Computed values

SrAl2GeO6 in No. 15, N at the O position, site 8f at 0.14 0.21 0.7 by r2SCAN with HSE06 band edges → zero-phonon line (ZPL) for electron capture at q = 0 2.86 eV, lattice reorganization energy λ (e⁻ capture, initial q = 0) 1.42 eV, avg. phonon energy (e⁻ capture at q = 0) 63 meV, classical activation energy for non-radiative electron capture by a centre of charge 0 0.36 eV, peak photon energy emitted if electron capture by the 0 charge state is radiative 1.43 eV, PL band width W(300 K) for electron capture by the 0 state 0.77 eV
(100) chiolite Na5Al3F14 surface, terminated by 2 Na over half a layer of F and 2 F, from the bulk band edges by HSE06 hybrid DFT → conduction band minimum below the vacuum level -0.71 eV
(001) Ti5NbSb2 surface in No. 115, terminated by Sb over 2 Ti by r2SCAN meta-GGA → vacuum work function 3.77 eV
(11-1) Cs3PuO4(OH)2·3H2O surface in No. 15, terminated by H over 2 Cs, from the bulk band edges by r2SCAN meta-GGA → ionization energy 4.75 eV
UH4C8O6 in No. 2 by r2SCAN+rVV10 → energy of exfoliation 15.6 meV/Å², energy per atom required to isolate a layer from the bulk 41 meV/atom, ionisation energy of the monolayer 7.35 eV, electron affinity E_EA of the free-standing monolayer 4.75 eV
SrCa5O6 in C2/m, interstitial O by r2SCAN with HSE06 band edges → transition level ε(2−/0) measured from the VBM 3.23 eV, transition level ε(2−/0) measured down from the CBM 1.96 eV
(110) Sc6Ir7Al16 surface in No. 225, terminated by Sc2Ir3Al8 over 2 Al by r2SCAN meta-GGA → vacuum work function 4.54 eV
RTP (RbTiO(PO4)), N at the O position, site 4a at 0.11 0.81 0.53 by r2SCAN with HSE06 band edges → PL band width W(300 K) for electron capture by the 0 state 0.80 eV